Calculated properties

substitutional Mn (Si site) at the (111) twin boundary of NiSi in the MnP structure, solute coverage 2.63 atoms/nm²
functional: r2SCAN
remark: the solute's site lies off the boundary plane; the solute changed the boundary's structure
closest Mn-Ni approach: 2.40 angstrom
closest Mn-Si approach: 2.64 angstrom
manganese solute charge by Bader partitioning: 0.79 e
segregation-induced normal expansion of the grain boundary, relative to the undecorated boundary: -0.02 angstrom
magnetic moment of the Mn solute: 3.79 μB